Relaxed structures from a DFT study of interstitial O near the interface of orthorhombic Hf0.5Zr0.5O2(100) on amorphous Al2O3

They can include metastable forms and reference structures, such as a clean host or a free molecule. Learned potentials proposed many of the starting structures, and made any amorphous part.

A periodic cell (Al54Hf25O182Zr25, charge -2), relaxed in HSE06:
286
Lattice="11.3069 0 0 0.0483 11.343 0 0 0 24.4208" pbc="T T T"
O 7.136 3.973 0.009
O 6.217 1.612 0.067
O 3.635 8.183 0.109
O 7.555 8.672 0.089
O 4.504 10.782 0.083
O 1.409 3.405 0.158
O 4.72 4.502 0.203
O 8.648 6.107 0.169
O 10.094 10.072 0.392
O 9.02 2.194 0.499
O 11.156 6.471 0.5
O 1.836 11.001 0.496
Zr 6.425 11.136 0.948
Zr 4.164 6.393 1.045
Zr 1.929 1.652 1.127
Zr 8.88 4.248 1.149
Zr 11.12 8.313 1.24
Hf 5.555 3.058 1.445
Hf 1.093 5.077 1.409
Hf 9.891 0.623 1.55
Hf 7.574 7.22 1.499
Hf 3.268 9.745 1.46
O 3.796 1.842 1.776
O 8.171 10.975 1.942
O 10.666 4.075 2.067
O 1.558 8.632 2.064
O 5.946 6.19 2.213
O 9.461 7.935 2.408
O 0.437 1.153 2.474
O 7.322 3.426 2.53
O 2.811 5.662 2.502
O 5.106 10.236 2.452
O 6.069 1.236 2.68
O 3.875 8.022 2.726
O 1.641 3.417 2.767
O 8.378 5.681 2.792
O 10.565 10.306 2.88
O 0.395 6.451 3.07
O 7.115 8.565 3.081
O 2.668 10.967 3.101
O 9.42 1.796 3.194
O 4.894 3.972 3.178
Zr 4.369 0.65 3.726
Zr 8.811 9.661 3.717
Zr 11.173 2.904 3.777
Zr 2.134 7.45 3.79
Zr 6.601 5.146 3.86
Hf 7.586 1.852 4.064
Hf 3.092 4.103 4.104
Hf 9.905 6.378 4.079
Hf 5.351 8.667 4.091
Hf 0.826 10.906 4.112
O 3.213 2.043 4.606
O 10.045 4.354 4.65
O 0.982 8.875 4.647
O 7.762 11.135 4.612
O 5.479 6.639 4.68
O 0.177 1.299 5.107
O 6.968 3.544 5.144
O 2.434 5.845 5.098
O 9.245 8.116 5.075
O 4.718 10.408 5.105
O 5.835 1.306 5.335
O 1.344 3.564 5.389
O 8.126 5.841 5.372
O 3.591 8.137 5.379
O 10.421 10.379 5.455
O 8.871 2.04 5.803
O 4.391 4.33 5.78
O 11.158 6.591 5.793
O 6.665 8.882 5.775
O 2.131 11.107 5.816
Zr 1.972 1.802 6.412
Zr 8.769 4.095 6.414
Zr 4.255 6.379 6.409
Zr 11.034 8.643 6.43
Zr 6.526 10.921 6.395
Hf 9.986 0.623 6.745
Hf 5.518 2.891 6.718
Hf 0.982 5.159 6.729
Hf 7.785 7.44 6.72
Hf 3.281 9.713 6.768
O 6.104 6.292 7.227
O 3.809 1.752 7.278
O 10.592 4.016 7.294
O 1.557 8.612 7.304
O 8.327 10.829 7.301
O 0.476 1.113 7.706
O 7.28 3.433 7.71
O 2.754 5.687 7.671
O 9.549 7.958 7.747
O 5.08 10.229 7.788
O 6.181 1.173 7.987
O 1.613 3.396 8.014
O 8.473 5.686 7.984
O 3.929 7.967 8.006
O 10.645 10.215 8.055
O 4.934 4.028 8.387
O 0.414 6.31 8.444
O 7.179 8.521 8.436
O 9.423 1.8 8.465
O 2.716 10.811 8.489
Zr 11.133 2.87 9.048
Zr 6.661 5.169 9.002
Zr 2.178 7.375 9.045
Zr 4.454 0.599 9.07
Zr 8.831 9.722 9.12
Hf 3.159 3.97 9.336
Hf 0.859 10.799 9.301
Hf 7.607 1.872 9.438
Hf 9.917 6.404 9.366
Hf 5.407 8.567 9.462
O 5.432 6.532 9.838
O 3.162 1.92 9.875
O 0.963 8.798 9.921
O 10.136 4.388 10.013
O 7.782 11.214 9.98
O 2.521 5.706 10.202
O 0.218 1.192 10.258
O 7.153 3.649 10.279
O 9.337 8.135 10.397
O 4.755 10.345 10.51
O 5.776 1.359 10.639
O 8.109 5.925 10.555
O 1.325 3.479 10.69
O 3.561 8.062 10.672
O 10.339 10.437 10.652
O 4.417 4.1 10.986
O 6.863 8.992 10.957
O 8.924 2.048 11.175
O 11.126 6.616 11.173
O 2.115 10.913 11.193
Zr 1.881 1.554 11.497
Zr 8.647 4.187 11.666
Zr 4.147 6.134 11.679
Zr 11.081 8.765 11.656
Zr 6.48 10.983 11.701
Hf 0.777 5.033 11.884
Hf 7.863 7.467 11.959
Hf 3.411 9.521 12.136
Hf 10.007 0.619 12.183
O 5.918 6.984 12.309
Hf 5.16 3.038 12.6
O 2.258 6.046 12.649
O 10.454 4.106 12.7
O 8.419 10.74 12.721
O 3.311 2.087 12.794
O 1.503 8.572 12.805
O 0.392 1.652 12.88
O 7.16 3.426 12.993
O 8.35 5.753 13.114
O 9.665 8.119 13.101
O 11.099 10.36 13.133
O 6.087 1.029 13.217
O 4.589 4.909 13.219
O 5.184 9.933 13.181
O 3.824 7.771 13.492
O 7.384 8.288 13.838
O 9.482 1.937 13.95
O 1.387 3.912 13.906
O 2.843 10.466 13.917
Al 11.029 2.946 13.99
Al 2.129 7.169 14.041
Al 5.649 7.71 13.954
Al 8.646 9.542 14.069
Al 1.187 9.901 14.199
Al 2.779 2.771 14.343
Al 7.97 2.701 14.36
O 0.281 6.39 14.468
Al 10.133 7.347 14.699
Al 6.358 0.371 14.818
O 4.423 3.201 14.772
Al 7.721 5.701 14.758
O 6.01 6.087 14.896
Al 4.515 5 15.034
Al 4.216 9.95 14.979
O 2.758 5.771 15.328
O 1.581 8.404 15.296
O 7.732 10.568 15.253
O 8.131 4.106 15.446
Al 0.956 4.991 15.381
O 9.977 9.025 15.392
O 7.043 1.803 15.506
O 1.818 2.024 15.484
O 5.292 8.552 15.495
O 10.815 3.88 15.61
O 0.713 10.872 15.675
O 4.988 0.002 15.802
O 8.925 6.589 15.753
O 3.232 9.943 16.525
Al 1.512 0.799 16.569
Al 10.945 9.882 16.605
Al 9.402 3.952 16.691
O 4.477 4.935 16.893
Al 2.196 8.652 16.937
Al 8.159 10.301 16.935
Al 6.116 8.136 16.997
Al 7.324 2.01 17.193
O 1.172 5.261 17.205
O 7.846 8.625 17.326
O 9.074 2.308 17.358
Al 2.949 5.686 17.355
O 9.762 10.843 17.446
O 6.66 6.472 17.495
Al 4.321 11.018 17.471
O 7.274 0.307 17.744
Al 8.559 6.875 17.655
O 2.759 0.668 17.835
O 3.088 7.397 17.752
O 0.705 9.157 17.829
O 0.382 1.265 17.853
Al 5.915 4.868 17.889
O 5.353 9.436 17.921
O 6.441 3.221 17.961
O 9.007 5.074 17.999
Al 10.012 1.106 18.328
O 10.329 7.152 18.279
Al 0.238 5.862 18.581
O 5.036 0.306 19.004
Al 1.619 1.08 19.195
O 3.114 5.35 19.245
Al 0.045 8.328 19.321
Al 6.863 0.125 19.44
O 1.225 7.004 19.493
Al 5 9.238 19.601
O 1.676 2.844 19.741
O 5.832 4.956 19.667
O 7.999 6.811 19.739
Al 3.068 7.233 19.703
O 10.2 2.149 19.827
O 10.873 4.754 19.777
O 3.222 9.207 19.833
O 8.84 0.214 19.922
Al 9.056 5.152 19.945
O 4.998 7.5 19.861
O 0.536 11.174 20.047
Al 3.058 3.899 20.203
O 9.836 8.906 20.154
O 4.443 2.831 20.306
O 8.112 3.726 20.315
Al 6.315 6.469 20.318
Al 4.417 1.083 20.445
O 6.831 1.626 20.369
Al 0.097 3.226 20.422
Al 6.27 3.385 20.414
O 6.422 10.043 20.355
O 2.752 0.539 20.511
Al 8.605 2.016 20.641
Al 10.255 10.584 20.677
Al 2.057 10.227 20.756
O 0.828 8.927 20.99
Al 8.916 7.692 21.152
O 9.339 5.99 21.572
O 3.056 7.172 21.806
O 2.521 4.301 21.911
O 4.993 0.307 21.961
O 7.755 8.721 22.03
O 0.224 2.777 22.131
O 6.43 6.274 22.062
Al 6.317 10.312 22.109
O 6.213 3.539 22.246
O 8.731 2.075 22.41
O 0.483 6.348 22.446
Al 0.282 8.101 22.423
O 2.797 10.091 22.418
O 10.263 10.57 22.425
Al 2.147 5.905 22.634
O 5.308 8.901 22.551
Al 3.608 8.548 22.799
Al 1.804 2.993 22.908
O 9.875 7.983 22.898
Al 3.637 0.139 23.111
Al 6.607 7.79 23.101
Al 7.261 2.522 23.347
Al 10.071 5.999 23.297
O 2.742 1.612 23.375
Al 10.189 2.476 23.428
Al 6.064 4.998 23.382
Al 8.849 9.581 23.411
O 7.425 10.869 23.391
O 10.052 4.229 23.779
O 0.817 8.944 23.835
Al 0.245 10.676 23.825
O 11.15 1.091 24.22
O 5.935 6.693 24.318
O 2.445 5.833 24.361

A periodic cell (Al54Hf25O182Zr25, charge -1, net moment 1 μB), relaxed in HSE06:
286
Lattice="11.3069 0 0 0.0483 11.343 0 0 0 24.4208" pbc="T T T"
O 7.126 3.979 0.04
O 6.218 1.61 0.083
O 3.629 8.189 0.107
O 7.542 8.69 0.098
O 4.497 10.789 0.085
O 1.402 3.413 0.162
O 4.715 4.508 0.217
O 8.642 6.116 0.17
O 10.086 10.088 0.384
O 8.992 2.196 0.481
O 11.149 6.478 0.511
O 1.825 11.007 0.506
Zr 6.423 11.126 0.945
Zr 4.157 6.397 1.047
Zr 1.923 1.658 1.129
Zr 8.878 4.257 1.149
Zr 11.112 8.332 1.23
Hf 1.086 5.081 1.413
Hf 9.881 0.629 1.546
Hf 5.551 3.054 1.452
Hf 7.566 7.224 1.499
Hf 3.258 9.745 1.456
O 3.791 1.839 1.785
O 8.168 10.975 1.949
O 10.66 4.065 2.071
O 1.55 8.622 2.066
O 5.94 6.196 2.227
O 9.461 7.934 2.409
O 0.429 1.152 2.478
O 7.319 3.422 2.548
O 2.808 5.657 2.51
O 5.1 10.228 2.45
O 6.065 1.23 2.69
O 3.867 8.016 2.728
O 1.637 3.412 2.77
O 8.374 5.681 2.792
O 10.567 10.3 2.868
O 0.394 6.427 3.09
O 7.114 8.563 3.089
O 2.662 10.959 3.106
O 9.412 1.79 3.197
O 4.892 3.967 3.191
Zr 4.364 0.639 3.722
Zr 8.813 9.657 3.712
Zr 11.166 2.898 3.775
Zr 2.128 7.436 3.787
Zr 6.601 5.136 3.858
Hf 7.578 1.844 4.068
Hf 3.087 4.093 4.104
Hf 9.899 6.371 4.077
Hf 5.346 8.653 4.085
Hf 0.821 10.898 4.102
O 3.205 2.031 4.609
O 7.759 11.125 4.619
O 10.035 4.345 4.659
O 5.476 6.625 4.697
O 0.978 8.865 4.651
O 0.172 1.287 5.111
O 2.43 5.833 5.112
O 9.24 8.107 5.078
O 4.712 10.391 5.099
O 6.96 3.537 5.167
O 5.831 1.291 5.347
O 1.333 3.553 5.389
O 8.118 5.833 5.378
O 3.586 8.119 5.384
O 10.411 10.368 5.444
O 8.867 2.033 5.813
O 4.381 4.31 5.793
O 11.148 6.579 5.804
O 6.657 8.867 5.783
O 2.121 11.093 5.818
Zr 1.967 1.788 6.399
Zr 8.764 4.086 6.414
Zr 4.251 6.358 6.407
Zr 11.032 8.631 6.418
Zr 6.523 10.9 6.389
Hf 9.989 0.611 6.729
Hf 5.519 2.874 6.723
Hf 0.972 5.145 6.724
Hf 7.778 7.427 6.72
Hf 3.271 9.691 6.75
O 6.097 6.281 7.249
O 3.803 1.731 7.276
O 10.586 4.001 7.303
O 1.552 8.591 7.309
O 8.329 10.822 7.303
O 0.472 1.101 7.714
O 7.292 3.404 7.75
O 2.75 5.656 7.693
O 9.543 7.949 7.753
O 5.063 10.21 7.772
O 6.167 1.154 8.011
O 1.606 3.375 8.008
O 8.459 5.673 7.99
O 3.916 7.948 8.017
O 10.655 10.199 8.043
O 4.931 4.015 8.382
O 7.181 8.521 8.447
O 9.428 1.768 8.476
O 0.411 6.295 8.451
O 2.711 10.807 8.485
Zr 4.424 0.57 9.04
Zr 11.138 2.848 9.048
Zr 6.642 5.149 9.012
Zr 2.167 7.363 9.048
Zr 8.85 9.71 9.094
Hf 3.136 3.995 9.302
Hf 0.855 10.797 9.299
Hf 7.625 1.851 9.424
Hf 9.908 6.388 9.356
Hf 5.402 8.54 9.447
O 3.197 1.938 9.882
O 5.436 6.518 9.851
O 0.977 8.799 9.934
O 10.125 4.365 10.006
O 7.739 11.182 9.97
O 2.498 5.701 10.227
O 0.243 1.18 10.282
O 7.063 3.594 10.35
O 9.322 8.117 10.4
O 4.764 10.323 10.495
O 8.107 5.88 10.552
O 10.335 10.428 10.634
O 5.753 1.365 10.682
O 1.334 3.468 10.685
O 3.576 8.011 10.699
O 4.434 4.161 10.939
O 6.822 8.921 10.997
O 8.935 2.027 11.153
O 11.124 6.606 11.171
O 2.153 10.918 11.191
Zr 1.929 1.554 11.504
Zr 8.67 4.165 11.662
Zr 4.139 6.106 11.722
Zr 11.075 8.752 11.651
Zr 6.506 10.894 11.697
Hf 0.791 5.029 11.871
Hf 7.872 7.42 11.963
Hf 3.41 9.495 12.125
Hf 10.042 0.618 12.176
Hf 5.352 2.849 12.217
O 5.915 6.87 12.349
O 10.466 4.096 12.686
O 2.282 6.017 12.669
O 8.44 10.719 12.703
O 3.427 2.126 12.762
O 1.509 8.557 12.8
O 0.432 1.659 12.878
O 7.187 3.358 12.965
O 8.342 5.718 13.113
O 9.671 8.099 13.102
O 11.121 10.359 13.111
O 6.079 0.959 13.183
O 5.201 9.839 13.173
O 4.578 4.583 13.325
O 3.829 7.711 13.486
O 7.39 8.278 13.82
O 9.507 1.933 13.938
O 1.384 3.942 13.883
Al 5.645 7.764 13.932
O 2.865 10.45 13.903
Al 11.05 2.949 13.987
Al 2.12 7.17 14.052
Al 8.656 9.533 14.064
Al 1.2 9.907 14.195
Al 2.79 2.843 14.252
Al 8.002 2.709 14.363
O 0.293 6.402 14.475
Al 10.148 7.359 14.712
Al 6.372 0.364 14.808
Al 7.712 5.718 14.762
O 5.996 6.118 14.883
O 4.328 3.32 14.989
Al 4.213 9.958 14.999
Al 4.503 5.119 15.107
O 7.739 10.565 15.241
O 2.753 5.811 15.334
O 1.591 8.424 15.296
O 1.882 2.014 15.394
O 8.145 4.12 15.429
Al 0.964 5.006 15.395
O 9.993 9.044 15.379
O 7.043 1.809 15.475
O 5.288 8.562 15.498
O 10.833 3.882 15.606
O 8.925 6.605 15.745
O 0.725 10.898 15.655
O 4.992 0.018 15.787
Al 1.533 0.842 16.53
O 3.232 9.966 16.533
Al 10.954 9.915 16.594
Al 9.409 3.97 16.687
O 4.475 5.031 16.943
Al 2.193 8.676 16.946
Al 8.166 10.321 16.931
Al 6.122 8.157 17.002
Al 7.325 2.025 17.17
O 1.17 5.277 17.218
O 9.075 2.323 17.333
O 7.853 8.647 17.32
Al 2.933 5.718 17.423
O 9.768 10.873 17.43
O 6.679 6.492 17.486
Al 4.326 11.046 17.472
O 7.27 0.325 17.729
Al 8.563 6.894 17.658
O 2.771 0.714 17.808
O 0.396 1.307 17.814
O 3.073 7.431 17.779
O 0.7 9.184 17.823
O 6.435 3.255 17.885
Al 5.931 4.898 17.904
O 5.353 9.455 17.921
O 9.02 5.091 17.995
Al 10.03 1.135 18.306
O 10.326 7.178 18.27
Al 0.222 5.882 18.591
O 5.039 0.335 18.995
Al 1.625 1.106 19.171
O 3.102 5.377 19.28
Al 0.038 8.354 19.317
Al 6.866 0.145 19.433
O 1.21 7.025 19.5
Al 5.001 9.248 19.602
O 1.677 2.866 19.736
O 5.846 4.961 19.678
O 7.995 6.822 19.743
Al 3.055 7.263 19.738
O 10.2 2.166 19.808
O 10.867 4.772 19.788
O 3.225 9.227 19.845
O 8.832 0.23 19.918
O 4.999 7.511 19.865
Al 9.052 5.166 19.955
O 0.531 11.2 20.019
Al 3.054 3.914 20.222
O 9.829 8.924 20.154
O 4.444 2.854 20.329
O 8.11 3.739 20.317
Al 6.312 6.481 20.334
O 6.42 10.062 20.349
Al 4.421 1.102 20.443
O 6.826 1.649 20.357
Al 0.095 3.24 20.42
O 2.752 0.56 20.491
Al 6.27 3.403 20.464
Al 8.604 2.027 20.632
Al 10.253 10.606 20.669
Al 2.053 10.256 20.751
O 0.822 8.957 20.985
Al 8.911 7.708 21.155
O 9.331 6.006 21.58
O 3.042 7.193 21.806
O 2.515 4.317 21.924
O 4.991 0.321 21.958
O 7.744 8.73 22.033
O 0.224 2.786 22.128
O 6.417 6.279 22.076
Al 6.315 10.323 22.104
O 6.232 3.539 22.28
O 8.739 2.082 22.401
Al 0.275 8.123 22.416
O 2.788 10.116 22.417
O 10.267 10.589 22.418
O 0.475 6.369 22.451
Al 2.137 5.922 22.641
O 5.301 8.915 22.55
Al 3.598 8.571 22.799
Al 1.8 3.003 22.913
O 9.87 8.003 22.902
Al 3.64 0.155 23.112
Al 6.595 7.802 23.108
Al 10.068 6.012 23.3
O 2.737 1.621 23.382
Al 7.294 2.517 23.385
Al 10.191 2.485 23.42
Al 6.065 5.002 23.401
Al 8.844 9.595 23.408
O 7.423 10.881 23.388
O 10.048 4.238 23.783
O 0.813 8.957 23.833
Al 0.243 10.692 23.82
O 11.146 1.107 24.226
O 5.934 6.703 24.333
O 2.437 5.843 24.369

A periodic cell (Al54Hf25O181Zr25), relaxed in r2SCAN:
285
Lattice="11.3069 0 0 0.0483 11.343 0 0 0 24.4208" pbc="T T T"
O 7.134 3.966 0.002
O 6.221 1.601 0.064
O 1.408 3.426 0.145
O 3.64 8.19 0.099
O 7.515 8.723 0.118
O 4.514 10.778 0.089
O 4.714 4.488 0.202
O 8.635 6.136 0.152
O 10.095 10.095 0.375
O 9.038 2.19 0.507
O 11.147 6.471 0.502
O 1.847 10.998 0.506
Zr 6.449 11.101 0.935
Zr 4.158 6.391 1.037
Zr 1.93 1.667 1.121
Zr 8.879 4.258 1.135
Zr 11.117 8.338 1.232
Hf 5.56 3.044 1.434
Hf 1.087 5.081 1.397
Hf 9.899 0.624 1.538
Hf 7.563 7.227 1.496
Hf 3.276 9.737 1.456
O 3.807 1.821 1.785
O 8.194 10.957 1.963
O 10.668 4.056 2.065
O 1.576 8.599 2.052
O 5.946 6.176 2.215
O 9.455 7.926 2.407
O 0.438 1.136 2.482
O 7.327 3.408 2.532
O 2.809 5.642 2.503
O 5.115 10.21 2.465
O 6.085 1.215 2.679
O 3.891 7.998 2.727
O 1.651 3.394 2.756
O 8.382 5.674 2.79
O 10.61 10.26 2.846
O 0.387 6.417 3.088
O 7.119 8.539 3.116
O 2.67 10.931 3.12
O 9.418 1.758 3.215
O 4.892 3.942 3.189
Zr 4.376 0.636 3.713
Zr 8.835 9.659 3.709
Zr 11.169 2.893 3.769
Zr 2.137 7.426 3.78
Zr 6.605 5.127 3.852
Hf 7.578 1.832 4.056
Hf 3.089 4.08 4.09
Hf 9.896 6.369 4.067
Hf 5.35 8.648 4.09
Hf 0.831 10.893 4.092
O 3.19 2.014 4.609
O 0.964 8.856 4.638
O 7.729 11.108 4.619
O 10.019 4.338 4.654
O 5.47 6.61 4.7
O 0.17 1.27 5.124
O 2.427 5.812 5.103
O 9.235 8.093 5.09
O 4.713 10.382 5.125
O 6.96 3.521 5.162
O 5.814 1.298 5.346
O 1.323 3.541 5.38
O 8.097 5.838 5.392
O 3.578 8.113 5.382
O 10.379 10.366 5.416
O 8.855 2.008 5.821
O 4.379 4.285 5.805
O 11.14 6.559 5.804
O 6.639 8.84 5.83
O 2.117 11.063 5.839
Zr 1.973 1.776 6.4
Zr 8.755 4.075 6.406
Zr 4.24 6.347 6.401
Zr 11.036 8.623 6.391
Zr 6.517 10.903 6.389
Hf 9.999 0.609 6.715
Hf 5.521 2.868 6.727
Hf 0.96 5.12 6.707
Hf 7.777 7.422 6.734
Hf 3.293 9.682 6.752
O 3.815 1.724 7.295
O 10.572 3.959 7.306
O 6.09 6.284 7.299
O 1.577 8.544 7.278
O 8.342 10.786 7.295
O 0.475 1.08 7.734
O 2.731 5.628 7.673
O 7.278 3.4 7.754
O 9.543 7.946 7.768
O 5.083 10.178 7.818
O 6.189 1.131 8.006
O 1.579 3.347 8.001
O 8.48 5.655 7.996
O 3.956 7.895 8.018
O 10.699 10.184 8.006
O 4.923 4.008 8.433
O 0.386 6.263 8.441
O 9.396 1.704 8.499
O 7.195 8.479 8.549
O 2.725 10.746 8.503
Zr 6.66 5.144 9.009
Zr 2.15 7.358 8.996
Zr 8.9 9.734 9.049
Zr 4.452 0.556 9.073
Zr 11.107 2.82 9.057
Hf 3.105 3.915 9.282
Hf 9.914 6.388 9.345
Hf 0.87 10.804 9.286
Hf 7.579 1.814 9.465
Hf 5.39 8.518 9.468
O 3.109 1.854 9.842
O 0.924 8.773 9.885
O 10.131 4.372 10.04
O 5.453 6.475 10.046
O 7.694 11.079 10.013
O 2.435 5.654 10.184
O 0.194 1.148 10.308
O 7.086 3.605 10.321
O 9.333 8.15 10.423
O 8.106 5.92 10.55
O 3.494 8.032 10.626
O 4.776 10.29 10.556
O 10.33 10.423 10.626
O 5.759 1.336 10.682
O 1.286 3.425 10.692
O 4.207 4.004 11.024
O 8.912 1.997 11.17
O 11.086 6.601 11.197
O 6.596 8.666 11.231
O 2.117 10.851 11.191
Zr 1.908 1.515 11.512
Zr 3.994 6.071 11.593
Zr 11.137 8.767 11.639
Zr 8.614 4.155 11.66
Zr 6.483 10.934 11.763
Hf 0.714 4.979 11.855
Hf 8.062 7.473 11.924
Hf 3.44 9.488 12.114
Hf 10.041 0.608 12.168
Hf 5.2 3.041 12.531
O 10.405 4.108 12.745
O 2.217 5.974 12.656
O 8.439 10.677 12.707
O 3.357 2.015 12.799
O 1.579 8.523 12.801
O 0.402 1.645 12.902
O 7.2 3.337 12.979
O 5.011 5.098 13.02
O 8.189 5.767 13.064
O 9.701 8.1 13.133
O 11.153 10.339 13.099
O 6.063 0.979 13.224
O 4.038 7.631 13.23
O 5.208 9.864 13.321
O 7.354 8.258 13.755
O 1.375 3.883 13.918
O 2.861 10.475 13.88
O 9.491 1.9 13.974
Al 11.014 2.929 14.012
Al 2.103 7.132 14.033
Al 5.626 7.976 14.056
Al 8.636 9.53 14.088
Al 1.214 9.918 14.202
Al 2.802 2.775 14.307
Al 8.003 2.715 14.387
O 0.309 6.407 14.502
O 4.426 3.389 14.556
Al 6.354 0.391 14.849
Al 7.694 5.783 14.765
Al 10.186 7.383 14.763
Al 4.569 5.151 14.918
O 6.007 6.298 14.874
Al 4.161 10.098 15.055
O 2.815 5.832 15.226
O 1.684 8.428 15.269
O 7.69 10.537 15.256
O 8.118 4.166 15.42
Al 0.966 4.974 15.385
O 9.995 9.069 15.389
O 7.044 1.828 15.509
O 1.977 2.013 15.53
O 10.812 3.881 15.625
O 5.154 8.638 15.588
O 0.718 10.912 15.645
O 8.92 6.642 15.736
O 4.972 0.106 15.853
Al 1.574 0.792 16.595
Al 10.942 9.958 16.61
O 3.155 10.093 16.565
Al 9.38 3.982 16.696
O 4.508 4.968 16.801
Al 2.22 8.7 16.946
Al 8.129 10.32 16.958
Al 6.046 8.159 17.064
Al 7.307 2.023 17.208
O 1.23 5.297 17.168
Al 3.006 5.721 17.346
O 7.801 8.646 17.33
O 9.056 2.336 17.35
O 9.733 10.884 17.433
O 6.637 6.49 17.484
Al 4.318 11.099 17.543
O 7.237 0.324 17.747
Al 8.536 6.912 17.687
O 3.147 7.443 17.719
O 0.388 1.264 17.833
O 0.707 9.195 17.805
O 2.788 0.76 17.908
Al 5.9 4.882 17.875
O 5.317 9.502 17.943
O 6.409 3.231 17.958
O 8.978 5.109 17.989
O 10.341 7.18 18.241
Al 10.017 1.143 18.325
Al 0.265 5.896 18.549
O 5.042 0.329 19.072
Al 1.608 1.132 19.221
O 3.151 5.385 19.212
Al 0.051 8.359 19.308
O 1.255 7.043 19.447
Al 6.88 0.159 19.466
Al 5.004 9.3 19.635
O 1.673 2.901 19.723
O 10.88 4.803 19.746
O 5.832 4.986 19.654
O 8.003 6.849 19.716
Al 3.091 7.274 19.707
O 10.213 2.197 19.812
O 5.015 7.547 19.841
O 3.22 9.251 19.835
O 8.852 0.252 19.9
Al 9.061 5.183 19.936
O 0.531 11.201 20.039
O 9.83 8.934 20.133
Al 3.068 3.935 20.186
O 4.447 2.865 20.299
O 8.116 3.762 20.306
Al 6.316 6.498 20.311
O 6.85 1.663 20.378
Al 0.101 3.282 20.421
Al 6.271 3.413 20.406
O 6.465 10.058 20.362
Al 4.399 1.125 20.486
O 2.729 0.592 20.56
Al 8.62 2.058 20.638
Al 10.25 10.613 20.667
Al 2.048 10.264 20.766
O 0.83 8.941 20.977
Al 8.919 7.721 21.147
O 9.336 6.014 21.561
O 3.063 7.191 21.782
O 2.536 4.326 21.897
O 5.004 0.326 21.976
O 7.759 8.73 22.048
O 0.236 2.804 22.122
O 6.426 6.289 22.053
Al 6.331 10.334 22.112
O 6.207 3.549 22.237
O 8.742 2.094 22.407
O 0.485 6.36 22.43
Al 0.289 8.115 22.414
O 2.792 10.111 22.424
O 10.271 10.592 22.413
O 5.307 8.922 22.536
Al 2.151 5.923 22.621
Al 3.606 8.565 22.791
Al 1.822 3.011 22.896
O 9.884 8.004 22.901
Al 3.644 0.152 23.125
Al 6.596 7.803 23.102
Al 7.25 2.514 23.327
Al 10.071 6.016 23.289
O 2.76 1.632 23.385
Al 10.204 2.487 23.422
Al 6.062 5.001 23.373
Al 8.859 9.603 23.406
O 7.454 10.9 23.375
O 10.053 4.244 23.77
O 0.83 8.954 23.826
Al 0.264 10.692 23.811
O 11.177 1.107 24.212
O 5.936 6.695 24.316
O 2.437 5.849 24.352
